First-principles data

r2SCAN+rVV10 gives a C atom (in C2F3O2; bonded to 3 F and C) of reacted CF3COOH (split into C2F3O2 (on Cu) and H (on O)) on bare Cu2O (111) substrate (surface coverage 0.81 nm⁻²) (remark: another termination may be more stable; the surface is metastable, as it has a lower form; includes a rearrangement of the slab; other products may be lower) a shortest bond length C-F of 1.33 Å, a longest bond length C-F of 1.34 Å, a bond length C-C of 1.55 Å and a height above the adsorbate-free surface's top heavy atom of 3.5 Å.
r2SCAN+rVV10 predicts that a C atom (in C5H2F6O2; bonded to 3 F and C; one of 2 alike) of reacted hexafluoroacetylacetone (enol) (inserted into a surface Si-Si bond) on Si(100)(2×1) with 0.5 ML NH2 and 0.5 ML H paired on each dimer, with NH2 confined to one side of the row (surface coverage 0.85 nm⁻²) (remark: other products may be lower) has a shortest bond length C-F of 1.34 Å, a longest bond length C-F of 1.35 Å, a bond length C-C of 1.51 Å and a height above the adsorbate-free surface's top heavy atom of 2.4 Å.